Computed values

* the gas-phase dissociative electron attachment e⁻ + ZnMe(dmae) → Zn(dmae)⁻ (rearranged) + CH3, dmae: 2-dimethylaminoethoxo: r²SCAN-D4//ωB97X-D3(BJ) (remark: not checked against measurements) thermochemical threshold energy at 0 K 1.81 eV
* reaction SiCl(OH)2(g) + e⁻ → SiCl(OH)⁺(g) + OH⁻(g) + e⁻: B2GP-PLYP-D3(BJ)//ωB97X-D3(BJ) (remark: not checked against measurements) thermochemical threshold energy at 0 K 11.02 eV
* gas-phase dissociative ionization e⁻ + ZrCpCl2 → ZrCl2 + Cp⁺ + 2 e⁻: B2GP-PLYP-D3(BJ)//ωB97X-D3(BJ) (remark: not checked against measurements) thermochemical threshold energy at 0 K 13.12 eV
* gas-phase ion-pair formation e⁻ + TeH(iPr) → Te(iPr)⁺ + H⁻ + e⁻: B2GP-PLYP-D3(BJ)//ωB97X-D3(BJ) (remark: not checked against measurements) thermochemical threshold energy at 0 K 10.15 eV
* gas-phase ion-pair formation e⁻ + Nb(NtBu)Cl3 → NbCl3⁻ + NtBu⁺ (rearranged) + e⁻: B2GP-PLYP-D3(BJ)//ωB97X-D3(BJ) (remark: not checked against measurements; the double hybrid and the other functionals disagree) thermochemical threshold energy at 0 K 10.09 eV
* gas-phase ion-pair dissociation e⁻ + SnCl4(PH3) → SnCl3(PH3)⁺ + Cl⁻ + e⁻: PBE0-D3(BJ)//ωB97X-D3(BJ) (remark: not checked against measurements) thermochemical threshold energy at 0 K 6.82 eV
* gas-phase dissociative ionization e⁻ + ZnH(iPr) → Zn(iPr)⁺ + H + 2 e⁻: B2GP-PLYP-D3(BJ)//ωB97X-D3(BJ) (remark: not checked against measurements) thermochemical threshold energy at 0 K 9.84 eV
* reaction AlF(OH)(g) + e⁻ → AlF⁺(g) + OH⁻(g) + e⁻: CCSD(T)//ωB97X-D3(BJ) (remark: not checked against measurements) thermochemical threshold energy at 0 K 11.18 eV
* gas-phase ion-pair formation e⁻ + InMe(OEt) → In(OEt)⁺ + CH3⁻ + e⁻: B2GP-PLYP-D3(BJ)//ωB97X-D3(BJ) (remark: not checked against measurements) thermochemical threshold energy at 0 K 8.87 eV
* the gas-phase ion-pair formation e⁻ + mmp → Me2CO⁺ + CH2OMe⁻ (rearranged) + e⁻, parent molecule: 1-methoxy-2-methyl-2-propoxyl radical: PBE0-D3(BJ)//ωB97X-D3(BJ) (remark: not checked against measurements) thermochemical threshold energy at 0 K 7.75 eV
* gas-phase dissociative electron attachment e⁻ + InH2(NMe2) → InH2 + NMe2⁻: B2GP-PLYP-D3(BJ)//ωB97X-D3(BJ) (remark: not checked against measurements) thermochemical threshold energy at 0 K 2.32 eV
* the gas-phase dissociative electron attachment e⁻ + RhCp(NMe3) → RhCp⁻ + NMe3: ωB97M-V//ωB97X-D3(BJ) (remark: not checked against measurements) thermochemical threshold energy at 0 K 0.60 eV